Calculated properties

crystal; space group; functional; calculated minimum vertical band gap [eV]
La2ScAlO6; P21/c, #14; PBEsol; 4.294